DFT results

Task: estimate the LAK result for RbMgBiCl6 [P312] (at 3 GPa).
Answer: median energy of optical excitations 9.436 eV

Task: estimate the B3PW91 result for Cd1 Cu2 Si1 Te4 [Fmm2, No. 42].
Answer: median energy of optical excitations 4.816 eV

Q: What does r²SCAN give for B1 Cu2 In1 Se4 [C2, No. 5]?
A: The median energy of optical excitations is 4.525 eV.

Q: What does r²SCAN give for KAlSe2 [I4/mcm] (-2.4% biaxial strain in the (001) plane)?
A: The median energy of optical excitations is 6.646 eV, the elastic strain energy is 6.189 meV per atom and the ⟨σ_∥⟩ (tension positive) is -1.605 GPa.

Task: estimate the vdW-DF2 result for PbLaAgSe3 [P21/m].
Answer: median energy of optical excitations 3.500 eV

Q: What does mBJ give for Ge3 Se3 Sn1 Te1 [Amm2, No. 38] (+1% (100) biaxial strain)?
A: The median energy of optical excitations is 2.024 eV.

Task: estimate the rev-vdW-DF2 result for H1 Rh1 S2 [Pmn2_1, No. 31].
Answer: median energy of optical excitations 1.851 eV

Task: estimate the HSE06+BSE result for O3 Pb1 Si1 [Pmmn, No. 59].
Answer: median energy of optical excitations 6.888 eV

Task: estimate the LAK result for Ge1 Hf1 O3 [P4mm, No. 99].
Answer: median energy of optical excitations 6.905 eV

Task: estimate the HSE06+BSE result for Tl2ZnF4 [I4/mmm] (+1% biaxial strain in the (001) plane).
Answer: median energy of optical excitations 6.600 eV

Q: What does mTASK give for Sn3GeTe4 [P2/c]?
A: The median energy of optical excitations is 1.893 eV.

Q: What does HSE06+BSE give for H1 Na1 Se1 [Ama2, No. 40]?
A: The median energy of optical excitations is 5.599 eV.

Task: estimate the GGA-PBEsol result for As3 Au1 O6 [C2/m, No. 12] (at 2 gigapascals).
Answer: median energy of optical excitations 5.938 eV

Q: What does WC give for Cl2 I1 Li1 [P6_3/mmc, No. 194] (at 2 gigapascals)?
A: The median energy of optical excitations is 5.859 eV.

Task: estimate the LAK result for N6 Sr1 [P2_1/m, No. 11] (+1.5% [100] uniaxial strain).
Answer: median energy of optical excitations 6.298 eV

Q: What does r²SCAN give for As2 Ba1 Zn2 [P-3m1, No. 164] (-1% (0001) biaxial strain)?
A: The median energy of optical excitations is 3.611 eV, the elastic strain energy is 1.819 meV per atom and the ⟨σ_∥⟩ (tension positive) is -1.252 GPa.

Q: What does TASK give for YAlO2S [P4mm] (-2.4% biaxial strain in the (001) plane)?
A: The median energy of optical excitations is 9.824 eV.

Q: What does GGA-PBEsol give for Al5 As3 P2 [I-4m2, No. 119]?
A: The median energy of optical excitations is 4.445 eV.

Task: estimate the rev-vdW-DF2 result for F6 N1 O2 Sb1 [Cmmm, No. 65].
Answer: median energy of optical excitations 9.242 eV

Q: What does HSE give for Re1 Ta1 Te4 [Pmmn, No. 59]?
A: The median energy of optical excitations is 3.549 eV.

Q: What does MS1 give for N [C222_1, No. 20] (at 1 gigapascals)?
A: The median energy of optical excitations is 12.22 eV.

Task: estimate the SG4 result for Ag1 Au1 S1 Se2 Si1 [P2_1, No. 4] (remark: doubtful: the cells may differ in a second way, such as a distortion that only some of them made, so their differences needn't come from the stated change).
Answer: median energy of optical excitations 4.825 eV

Task: estimate the SCAN result for Al4 C1 O4 [Cmc2_1, No. 36].
Answer: median energy of optical excitations 9.783 eV

Q: What does Hartree-Fock give for Ba1 Lu2 O5 Pd1 [P4/mbm, No. 127] (in the unit cell of BaLa2PdO5)?
A: The median energy of optical excitations is 19.85 eV.

Q: What does r²SCAN give for Ag2GeSTe2 [Cmc21] (-1.6% uniaxial strain along [100])?
A: The median energy of optical excitations is 2.844 eV, the elastic strain energy is 0.755 meV per atom and the applied uniaxial stress (σ > 0 for tension) is -0.524 GPa.

Q: What does SCAN give for K2PdH3Cl [Amm2]?
A: The median energy of optical excitations is 6.962 eV.

Q: What does rVV10 give for Cr2 Mo1 S2 Se4 [P3m1, No. 156]?
A: The median energy of optical excitations is 2.677 eV.

Task: estimate the r²SCAN result for In1 S1 [Pnnm, No. 58] (sheared by +2.25% between the [010] and [100] axes).
Answer: median energy of optical excitations 4.635 eV, elastic strain energy 1.203 meV per atom and shear stress σ_s 0.682 GPa

Task: estimate the HSE06+BSE result for As2 Cs1 Ge2 K1 [P3m1, No. 156].
Answer: median energy of optical excitations 2.983 eV

Task: estimate the vdW-DF2 result for Mg2 N4 Si1 Sn1 [I-42m, No. 121] (under uniaxial strain of +1% in the [001] direction, other dimensions fixed).
Answer: median energy of optical excitations 7.107 eV

Task: estimate the r²SCAN result for Bi1 O9 Pb2 Sc1 Sn2 [Cmmm, No. 65].
Answer: median energy of optical excitations 5.960 eV

Q: What does r²SCAN give for Cu2 Se3 Si1 [Cc, No. 9] (+4.5% (100) biaxial strain)?
A: The median energy of optical excitations is 3.106 eV, the elastic strain energy is 34.49 meV per atom and the ⟨σ_∥⟩ (tension positive) is 5.573 GPa.